HSE06 gives HfSiC2 (Cm) a calculated electronic band gap of 1.7 eV.
B1WC gives half-Heusler BiRhZr a calculated electronic band gap of 1.7 eV.